Simulation summary

| Crystal | Symmetry | Case | Functional | Result |
|---|---|---|---|---|
| MoVTi2C4 | R3m, no. 160 | point defect Hf_Ti (site 1 of 2), substitution level 1/8 | DFT-r2SCAN | lattice constant a 3.049 Å; cell parameter along the c axis 29.87 Å; mean dopant–neighbour distance over the 6 closest atoms 2.223 Å; volume change per atom 1.663 % |
| NbPdSi | Pnma | V substituting for Nb, 12.5% V | DFT-r2SCAN | lattice constant a 6.439 Å; lattice parameter b 3.739 Å; cell parameter along the c axis 7.437 Å; mean dopant–neighbour distance over the 13 closest atoms 2.866 Å; volume change per atom -0.946 % |
| Sc4Rh2CoZn | R-3m | - | DFT-r2SCAN | lattice constant a 4.537 Å; cell parameter along the c axis 22.36 Å |
| Ga4RhRu2Sc | R-3m, no. 166 | - | DFT-r2SCAN | lattice constant a 4.296 Å; cell parameter along the c axis 21.76 Å |